compound, space group, system, method, mean distance from N to 3 Sn neighbours (for the defect's N) [Å]
rutile SnO2, P42/mnm, "N on O's site, charge -1, C2v symmetry", HSE06 at r2SCAN's lattice, 2.006